PET-OMAD-S (machine-learned potential) gives a neutral Ca vacancy in Ca4Au3Sb (I4/mmm) (32-atom cell, from the pure elements) a defect formation enthalpy ΔH$_f$ of 2.22 eV. DFT (LDA) predicts that a (001) slab of triclinic TlSbS$_2$ (11.2 Å film) has a valence band maximum below the vacuum level of 5.29 eV. DFT-HSE06 gives the Ti$_{Zr}$ defect in Zr$_4$NbC$_4$ (zirconium niobium carbide) (I4/m, tetragonal) (1 in 16) a ΔE$_{sub}$ of 0.27 eV. DFT-PBEsol predicts that the Ca-Cu-Al-Pb compound CaCu$_4$Al$_7$Pb (C2, monoclinic) (close pair) has a mean density of states in a window of roughly ±0.4 eV centred on E$_F$ of 0.274 states/eV per atom and a defect pairing energy (negative when pairing is favourable) of 0.050 eV. PET-OMat-S (machine-learned potential) predicts that a (110) slab of Ir-Ni compound IrNi$_3$ (P4/mmm, tetragonal) (5.5 Å film) has a surface energy per unit area of 2.41 J m-2. rVV10 gives the Si$_{As}$ defect in AsP$_3$ (R3m, rhombohedral) (1 in 16) a ΔE$_{sub}$ of 0.09 eV. DFT-HSE06 gives the neutral Vac$_{V}$ defect in HfV$_2$P (hafnium vanadium phosphide) (Cmcm, orthorhombic) (24-atom cell) a mean density of states in a window of roughly ±0.4 eV centred on E$_F$ of 0.457 states/eV per atom. PBEsol+SOC gives the Bi$_{Si}$ defect in sillimanite (Al$_2$SiO$_5$) (1 in 4) a M$_{tot}$ per cell of 0.999 Bohr magnetons, a maximum spin magnetic moment on a single atom of 0.311 Bohr magnetons and a maximum on-site orbital magnetic moment (absolute value) of 0.002 Bohr magnetons.